First-principles data

- CdBr2·2H2O (C2/m): r2SCAN+rVV10 Cd 4d orbital occupancy per atom 10, VBM-referenced center of mass of the occupied Cd 4d partial DOS -6.74 eV, O 2p orbital occupancy per atom 5.1, VBM-referenced center of mass of the occupied O 2p partial DOS -4.38 eV, H 1s orbital occupancy per atom 0.4, VBM-referenced center of mass of the occupied H 1s partial DOS -7.31 eV
- Ni2O3H3Cl (R-3m, No. 166): r2SCAN+U volume per atom 10.5 Å³/atom
- Na8Mn4O11 (sodium manganese oxide) (P1, No. 1): r2SCAN+U shifted to the HSE06 gap refractive index n at 17° from [010] (λ = 589 nm) 1.98, n(589 nm) at 24° from the a axis 2.16, n(589 nm) at 30° from c 2.20
- K2Cu4Am4S9 (potassium copper americium sulfide) (C2/m, No. 12): r2SCAN volume per atom 22.1 Å³/atom
- Sr2AlVO6 (strontium aluminum vanadium oxide) (Fm-3m, No. 225): r2SCAN frequency of the uppermost O NQR line 0.816 MHz
- ScZrCr4 intermetallic (I-4m2, No. 119): r2SCAN free-carrier plasma frequency 2.50 eV, RMS Fermi velocity 1.94 ×10⁵ m/s, product of resistivity and mean free path 16.9 ×10⁻¹⁶ Ω m², ω_p,min 2.07 eV, max. plasma freq. 3.19 eV, ρλ along the most favorable axis 10.6 ×10⁻¹⁶ Ω m²
- C16H10BrNO3 (P-1, No. 2): HSE06 computed energy band gap 2.71 eV
- HoCu2In intermetallic (Fm-3m, No. 225): r2SCAN G-modulus 45.9 GPa, Young's modulus E 119 GPa, Poisson's ratio ν 0.30, ρ 9.61 g/cm3, incompressibility K 98.1 GPa, universal elastic anisotropy index 0.27